Calculated properties

crystal, case, method, remark, Ir 4f7/2 core-level binding energy relative to E_F (calibrated against one experimental peak) [eV], XPS chemical shift of Ir 4f7/2 from the substrate component [eV], initial-state part of BE(Ir 4f7/2) − BE(substrate Ir 4f7/2) [eV], final-state (screening) contribution to the Ir 4f7/2 binding energy shift from the substrate line [eV]
adsorbate-free Ir(111), "surface Ir atom (bonded to 9 Ir, and to Cl of the adsorbate; 0.1 Å above the adsorbate-free surface's top heavy atom; one of 2 alike) beside intact adsorbed MoCl5, adsorbate coverage of 0.98 per nm²", r2SCAN ΔSCF on r2SCAN+rVV10 geometries, "its lab check passed, but had no case like this; may be in another magnetic state", 60.37, -0.44, -0.26, -0.18